DFT results

Task: estimate the r²SCAN result for Au1 In2 Pd1(110) surface in Fm3̄m, cubic (7.0 Å film).
Answer: vacuum work function 4.48 eV

Q: What does r²SCAN+SOC give for In substituting for Pb (site 2 of 2) in LiIrPb2O6 in R3 (1 in 8)?
A: The substitution energy E_sub is -1.60 eV.

Task: estimate the r²SCAN result for a neutral vacant B site (Va_B) in B2 Ba1 Co2 in I4/mmm, tetragonal (25-atom cell).
Answer: electronic DOS in a window of about ±0.4 eV centered on the Fermi energy 0.569 states/eV per atom

Task: estimate the HSE06 result for WHfTe3S in Cm.
Answer: electronic DOS in a window of about ±0.4 eV centered on the Fermi energy 0.432 states/eV per atom

Q: What does MACE-MPA-0 (machine-learned potential) give for Rb2CdZn2O4 in C2/m?
A: The frequency of the lowest Γ-point optical mode (negative values denote imaginary frequencies) is 32.87 1/cm.

Task: estimate the r²SCAN result for Br incorporated on the S sublattice (Br_S) (next to 2 Sn and 1 Zr) in S4 Se4 Sn3 Zr1 in C2/m, monoclinic (1 in 8).
Answer: a-axis lattice constant 13.04 Å, unit cell dimension b 7.581 Å, length of lattice vector c 7.725 Å, average nearest-neighbor distance at the 3-coordinate dopant site 2.894 Å and relative change in mean atomic volume 1.897 %

Task: estimate the r²SCAN result for O4 S1 Te1(010) surface in Ima2, orthorhombic (12.3 Å film).
Answer: electron affinity χ 4.28 eV

Task: estimate the OFR2 result for Au1 Bi6 Pd1 in R3̄, rhombohedral.
Answer: electronic DOS in a window of about ±0.2 eV centered on the Fermi energy 0.530 states/eV per atom

Task: estimate the PBEsol result for AgIn5 in P4/mmm.
Answer: calculated band gap Eg 0.00 eV

Task: estimate the PBEsol result for Zn substituting for Co (site 1 of 7) in FeCo7Pd4 in P3m1 (14.3% Zn).
Answer: electronic DOS in a window of about ±0.4 eV centered on the Fermi energy 1.063 states/eV per atom, spin polarisation near the Fermi level -53.86 %, total magnetization of the cell 13.57 Bohr magnetons and largest atomic spin magnetic moment 2.514 Bohr magnetons

Task: estimate the HSE06 result for the (11-20) surface of CoPdNi4 in P3m1 (7.6 Å film) (remark: doubtful: the run may have ended in a false, metastable or unconverged electronic or spin state).
Answer: vacuum work function 4.26 eV

Q: What does r²SCAN give for Pt7 Sr3 Zn2 in C2/m, monoclinic?
A: The electronic DOS in a window of about ±0.4 eV centered on the Fermi energy is 0.429 states/eV per atom.

Q: What does HSE12s give for Cu1 Ni1 O2 in C2/m, monoclinic (remark: doubtful)?
A: The largest atomic spin magnetic moment is 1.737 Bohr magnetons.

Task: estimate the SCAN+rVV10 result for a neutral vacant S site (Va_S) (next to 1 Mo and 2 W) in Mo3 S2 Se6 W1 in Pm, monoclinic (24-atom cell).
Answer: calculated largest Eg near the Fermi energy 0.453 eV and calculated highest occupied to lowest unoccupied eigenvalue gap 0.453 eV

Task: estimate the r²SCAN result for Bi1 Cl6 Li2 Rb1 in R3̄, rhombohedral.
Answer: bulk modulus B0 15 GPa

Task: estimate the PBEsol result for neutral interstitial H (Hᵢ) in Mo5 Nb2 Ta1 in I4/mmm, tetragonal (32-atom cell, from the pure elements).
Answer: energy of formation -0.08 eV

Q: What does TASK give for BaCeN2 in P63/mmc?
A: The calculated largest Eg near the Fermi energy is 1.376 eV and the calculated highest occupied to lowest unoccupied eigenvalue gap is 1.376 eV.

Q: What does r²SCAN give for Co1 Fe12 Ni1 Pt2 in I4/mmm, tetragonal?
A: The magnetic moment per atom is 2.39 μ_B/atom.

Task: estimate the PBEsol result for spinel magnesium orthogermanate.
Answer: calculated largest Eg near the Fermi energy 3.223 eV and calculated highest occupied to lowest unoccupied eigenvalue gap 3.223 eV
When Mg2GeO4 (spinel, Fd-3m) is measured, the optical gap is 5.1 eV (film, spectroscopic ellipsometry).

Task: estimate the r²SCAN result for Ga incorporated on the Al sublattice (Ga_Al) (site 1 of 6) in Al6 Cu1 Ni3 in P3m1, trigonal (4.17% Ga).
Answer: electronic DOS in a window of about ±0.4 eV centered on the Fermi energy 0.215 states/eV per atom

Q: What does HISS give for hexagonal ZrO in P-62m?
A: The electronic DOS in a window of about ±0.4 eV centered on the Fermi energy is 0.019 states/eV per atom.

Q: What does HSE06 give for Mg1 O6 Rh1 Sr2 in I4/m, tetragonal (remark: not the ground state; doubtful)?
A: The calculated band gap Eg is 0.65 eV.

Task: estimate the HSE06 result for the (010) surface of La2YIn3Te6 in C2/m (20.0 Å film).
Answer: avg. NN distance rNN 3.183 Å, distance between the top and bottom atomic planes of the slab 18.08 Å and shortest nearest-neighbor distance 3.063 Å

Q: What does HSE06 give for Al4 Ir2 Ni1 Pt1 in P4mm, tetragonal?
A: The electronic DOS in a window of about ±0.4 eV centered on the Fermi energy is 0.191 states/eV per atom.

Task: estimate the RS-DDH result for Ca2 O6 Sc1 Ta1 in Fm3̄m, cubic.
Answer: calculated band gap Eg 5.17 eV

Task: estimate the PBEsol result for Cu3 Ni2 Pt1(010) surface in Cm, monoclinic (6.5 Å film).
Answer: electronic DOS in a window of about ±0.2 eV centered on the Fermi energy 1.060 states/eV per atom, spin polarisation near the Fermi level -46.47 % and largest atomic spin magnetic moment 0.558 Bohr magnetons

Q: What does HSE06 give for MgPb2S3 in Immm?
A: The a-axis lattice constant is 3.969 Å, the unit cell dimension b is 5.820 Å, the length of lattice vector c is 12.30 Å, the ρ is 6.251 g/cm3, the avg. NN distance rNN is 2.746 Å and the shortest nearest-neighbor distance is 2.639 Å.

Task: estimate the optB88-vdW result for I2 Mg2 Se1 in R3̄m, rhombohedral.
Answer: orientationally averaged effective hole mass (harmonic average) 0.580 m_0

Task: estimate the PBEsol result for a thin (100)-oriented layer of Co2 Ni1 Ta1 (about 9 Å thick, with Ru for the outermost Co).
Answer: avg. NN distance rNN 2.504 Å, thickness excluding van der Waals radii 7.385 Å and nearest-neighbor distance between a substituted site and the rest of the film 2.524 Å

Q: What does PET-OMat-S (machine-learned potential) give for Rh₂O₃ (rhodium sesquioxide) in Pbcn, orthorhombic?
A: The V/N is 10.4 Å^3/atom.

Task: estimate the MACE-MPA-0 (machine-learned potential) result for K2PdCdHgCl8 in Cm.
Answer: highest zone-center phonon frequency of the computed cell 325.6 1/cm

Task: estimate the r²SCAN+rVV10 result for a sheet of PtPd2Te3Se3 in R3 (1 layer).
Answer: formation energy -0.21 eV/atom